{"compound": "β-Si3N4", "space_group": "P6_3/m", "system": "Re on the Si site, in the q = -1 charge state", "method": "r2SCAN", "Q_Si (Bader, single atom at r = 3.2 Å from the defect centre) [e]": 3.09, "average Bader charge of 3 N atoms 3.3 Å from the defect center [e]": -2.32, "Q_Si (Bader, single atom at r = 3.4 Å from the defect centre) [e]": 3.07}
{"compound": "NH2/H-terminated Si(100)-(2×1) (one of each per dimer, all NH2 on the same side of the dimer row)", "system": "surface Si atom (bonded to N and 2 Si, and to O of the adsorbate; 1.8 Å below the adsorbate-free surface's top heavy atom) beside reacted MoO2Cl2 (split into Cl2MoO (on N) and O (on Si)), areal coverage of 0.85 per square nanometer", "method": "r2SCAN on r2SCAN+rVV10 geometries", "remark": "other products may be lower", "ground-state QTAIM charge of Si [e]": 1.29, "atoms-in-molecules (AIM) charge on Si with the core vacancy present and its charge counted [e]": 0.66}
{"compound": "alpha-quartz SiO2", "space_group": "P3221", "system": "interstitial H next to interstitial O, charge +1, atom: Si with 4 O at 1.58 to 1.76 Å, 2.5 Å from the defect", "method": "r2SCAN", "Si Bader charge q (ground state) [e]": 3.22, "Δq_Bader(Si) relative to the pristine bulk [e]": -0.01}